DFT results

Compound	Space group	Case	Theory	¹³C isotropic hyperfine parameter a$_{iso}$ [MHz]	¹³C anisotropic hyperfine parameter b (A∥ = a + 2b) [MHz]	Voronoi atomic spin population ρ [electrons]	Site-projected net spin of s character (PAW sphere) [electrons]	N$_{p}$↑ − N$_{p}$↓ in the atom's PAW sphere [electrons]
4H-SiC	P63mc	vacancy of C, 4H polytype, charge -1, spin 1/2, on the quasi-cubic site of C, about Cs symmetry, nucleus: C with 4 Si at 1.87 to 1.95 Å, 3.54 Å from the atom with the most spin, mean of 2 alike	HSE06 hybrid DFT	21.7	3.22	0.032	0.004	0.017